Simulation summary

β-HfNBr by r2SCAN+D4 => total magnetic moment per atom 0.00 μB/atom
monoclinic Ta2O3F4 in P21/m by r2SCAN+rVV10 => total magnetic moment per atom 0.00 μB/atom
(PHClF)(PClF2) in P1 by r²SCAN => total magnetic moment per atom 0.00 μB/atom
tetragonal Na2NiP in P4/nmm by r²SCAN => total magnetic moment per atom 0.00 μB/atom
cubic ScAuSb in F-43m by r²SCAN => total magnetic moment per atom 0.00 μB/atom
triclinic Sr(OH)F in P1 by r2SCAN+rVV10 => total magnetic moment per atom 0.00 μB/atom
monoclinic Ra3BaSi2O4 in P21/m by r²SCAN => total magnetic moment per atom 0.00 μB/atom
Ca3Mn2Si3O12 in I41/a by r2SCAN+U => total magnetic moment per atom 0.00 μB/atom
hexagonal YSb in P63/mmc by r2SCAN+rVV10 => total magnetic moment per atom 0.00 μB/atom
trigonal CsRb2ScTa2O8 in P-3m1 by r²SCAN => total magnetic moment per atom 0.00 μB/atom
monoclinic Li4NiFeO6 in C2 by r2SCAN+U => total magnetic moment per atom 0.00 μB/atom
monoclinic Ca2LaOsO6 in Pc by r²SCAN => total magnetic moment per atom 0.00 μB/atom